When amorphous Ge37Se50Te13 is calculated with r²SCAN with HSE06's shift (remark: a learned potential made the glass), the index of refraction at 1550 nm is 2.952.

When non-crystalline Sn17.5Hf8.4Si3.9W2.6O67.5 is calculated with r²SCAN+rVV10 (remark: a learned potential made the glass), the mass density (ρ) is 6.665 g/cm^3, the Young's modulus E is 107 GPa, the average coordination number of the cations is 5.69, the mean bond distance is 2.029 angstrom and the ΔEf is -2.39 eV per atom.

We ran r²SCAN+rVV10 on amorphous Si67B17Al16 oxide (remark: a learned potential made the glass) and found that its mass density (ρ) is 2.222 g/cm^3, its Young's modulus E is 62.3 GPa, its average coordination number of the cations is 3.86, its mean bond distance is 1.609 angstrom and its ΔEf is -2.91 eV per atom.

When non-crystalline Si22.4Al6Ca3.6Ge3.6O64.5 is calculated with r²SCAN+rVV10 (remark: a learned potential made the glass), the mass density (ρ) is 2.590 g/cm^3, the Young's modulus E is 65.9 GPa, the average coordination number of the cations is 4.18, the mean bond distance is 1.765 angstrom and the ΔEf is -2.91 eV per atom.

We ran r²SCAN+rVV10 on non-crystalline Zn28.1Zr12.1Ga3O56.8 (remark: a learned potential made the glass) and found that its mass density (ρ) is 5.549 g/cm^3, its Young's modulus E is 109 GPa, its average coordination number of the cations is 4.85, its mean bond distance is 2.033 angstrom and its ΔEf is -2.33 eV per atom.

We ran r²SCAN+rVV10 on non-crystalline Hf31.9La1.7O66.4 (remark: a learned potential made the glass) and found that its mass density (ρ) is 9.205 g/cm^3, its Young's modulus E is 140 GPa, its average coordination number of the cations is 6.42, its mean bond distance is 2.123 angstrom and its ΔEf is -3.72 eV per atom.

We ran r2SCAN meta-GGA on non-crystalline Si29.1La5.1O65.8 (remark: a learned potential made the glass) and found that its dielectric constant κ (static) is 6.25.

When non-crystalline germanium-arsenic-tellurium (17 at.% Ge, 19 at.% As and 64 at.% Te) is calculated with r²SCAN+D3 (remark: a learned potential made the glass), the formation energy E_f is 0.0735 eV per atom.

When non-crystalline Hf24.6La5.6Al4.9O64.9 is calculated with r²SCAN with HSE06's shift (remark: a learned potential made the glass), the calculated band gap energy by the Tauc method is 5.63 eV and the index of refraction at 633 nm is 2.029.

We ran r2SCAN meta-GGA on non-crystalline germanium-phosphorus-tellurium-sulfur (20 at.% Ge, 14 at.% P, 59 at.% Te and 7 at.% S) (remark: a learned potential made the glass) and found that its dielectric constant κ (static) is 23.9.

When non-crystalline Si18.5B13.1Al4.7O63.7 is calculated with r2SCAN meta-GGA (remark: a learned potential made the glass), the dielectric constant κ (static) is 4.22.

When amorphous Zr40Hf32Al28 oxynitride with 17% N is calculated with r²SCAN+rVV10 (remark: a learned potential made the glass), the mass density (ρ) is 6.456 g/cm^3, the Young's modulus E is 151 GPa, the average coordination number of the cations is 5.76, the mean bond distance is 2.067 angstrom and the ΔEf is -3.19 eV per atom.

We ran r²SCAN with HSE06's shift on amorphous As28Ge5Se67 (remark: a learned potential made the glass; this method failed a lab check: Tauc gap, between like materials) and found that its calculated band gap energy by the Tauc method is 1.64 eV.

When non-crystalline Si22.9B8.6Al2.5Mg1.8O64.2 is calculated with r²SCAN with HSE06's shift (remark: a learned potential made the glass), the calculated band gap energy by the Tauc method is 7.54 eV and the index of refraction at 633 nm is 1.484.

We ran r²SCAN+rVV10 on non-crystalline Al23.8Mg21.1O51.2N3.9 (remark: a learned potential made the glass) and found that its mass density (ρ) is 2.975 g/cm^3, its Young's modulus E is 145 GPa, its average coordination number of the cations is 4.49, its mean bond distance is 1.915 angstrom and its ΔEf is -2.93 eV per atom.

We ran r²SCAN with HSE06's shift on non-crystalline silicon-carbon-oxygen-hydrogen (38 at.% Si, 36 at.% C, 6 at.% O and 20 at.% H, 2.075 g/cm3) (remark: a learned potential made the glass; this method failed a lab check: refractive index) and found that its index of refraction at 633 nm is 2.241.

When amorphous Hf68Ba32 oxynitride with 46% N is calculated with r²SCAN+rVV10 (remark: a learned potential made the glass), the mass density (ρ) is 8.048 g/cm^3, the Young's modulus E is 92.6 GPa, the average coordination number of the cations is 5.83, the mean bond distance is 2.368 angstrom and the ΔEf is -2.62 eV per atom.

When amorphous silicon lanthanum oxide (La/(Si+La) = 0.23) is calculated with r²SCAN+rVV10 (remark: a learned potential made the glass), the mass density (ρ) is 3.334 g/cm^3, the Young's modulus E is 64.1 GPa, the average coordination number of the cations is 4.56, the mean bond distance is 1.910 angstrom and the ΔEf is -3.16 eV per atom.

When non-crystalline In14Sn8.9Al7.8Zr6.3O63 is calculated with r²SCAN with HSE06's shift (remark: a learned potential made the glass), the calculated band gap energy by the Tauc method is 3.27 eV and the index of refraction at 633 nm is 2.014.

We ran r²SCAN with HSE06's shift on non-crystalline germanium-tellurium-selenium (40 at.% Ge, 34 at.% Te and 26 at.% Se) (remark: a learned potential made the glass) and found that its index of refraction at 1550 nm is 3.741.

When non-crystalline La17.8Ti8.3Zr5.8Hf4.4O63.7 is calculated with r²SCAN with HSE06's shift (remark: a learned potential made the glass), the calculated band gap energy by the Tauc method is 4.64 eV and the index of refraction at 633 nm is 2.146.

When non-crystalline Si18.5B12.3La5.4O63.7 is calculated with r²SCAN with HSE06's shift (remark: a learned potential made the glass), the index of refraction at 633 nm is 1.585.

We ran r²SCAN with HSE06's shift on amorphous Zr41Hf37Ge22 oxide (remark: a learned potential made the glass) and found that its calculated band gap energy by the Tauc method is 5.30 eV and its index of refraction at 633 nm is 2.068.

When amorphous As15Se85 is calculated with r²SCAN+rVV10 (remark: a learned potential made the glass), the mass density (ρ) is 4.246 g/cm^3, the Young's modulus E is 12.0 GPa, the ⟨CN⟩ is 2.16, the mean bond distance is 2.385 angstrom and the ΔEf is 0.0507 eV per atom.